DFT results

Compound, Symmetry, Case, Method, Remark, Result
Pd2B, "Pnnm, no. 58", -, r2SCAN + spin-orbit coupling, not checked against measurements, ballistic conductance per area (across the (001) plane) 0.430 ×10¹⁵ S/m²; ballistic conductance per area (across the (100) plane) 0.577 ×10¹⁵ S/m²; ballistic conductance per area (across the (010) plane) 0.851 ×10¹⁵ S/m²; ballistic conductance per area (across the (110) plane) 0.691 ×10¹⁵ S/m²; ballistic conductance per area (across the (101) plane) 0.517 ×10¹⁵ S/m²; ballistic conductance per area (across the (011) plane) 0.544 ×10¹⁵ S/m²
the reaction Ru(acac)3* → Ru(CH3C(O)CC(CH3)O)(acac)2* + H* on Ru/Si-terminated CsCl-type RuSi(110), -, acac: acetylacetonate, harmonic transition-state theory on optB88-vdW//rev-vdW-DF2, "the same calculation in rev-vdW-DF2 missed its lab check on barriers; the barrier may be too low, as DFT didn't follow the whole path", "log10 of the forward rate constant in s⁻¹ (200 °C) 5.8; log10 of the forward rate constant in s⁻¹ (300 °C) 7.2; log10 of the forward rate constant in s⁻¹ (400 °C) 8.3; log10 of the backward rate constant in s⁻¹ (300 °C, per site at unit coverages) -6.4; log10 of the reaction probability per collision from the gas (300 °C) -4.5"
cluster of 2 Pd atoms on the bare TiN(100) surface, -, energetically best arrangement flat on the substrate, r2SCAN+rVV10, -, shortest Pd-Pd distance within the cluster 2.65 Å; shortest distance to a surface N atom 2.04 Å; net Bader charge on the cluster -0.65 e; net Hirshfeld spin moment on the cluster 0.0 μB; adhesion energy against the free cluster frozen in this shape (positive if bound) 4.90 eV
TiAl3-type TaPd3, -, -, TASK, not checked against measurements, "product ρλ of resistivity and mean free path (constant mean free path, along a) 13.6 ×10⁻¹⁶ Ω m²; product ρλ of resistivity and mean free path (constant mean free path, along c) 18.6 ×10⁻¹⁶ Ω m²; product ρλ of resistivity and mean free path (constant mean free path, averaged over directions) 14.9 ×10⁻¹⁶ Ω m²"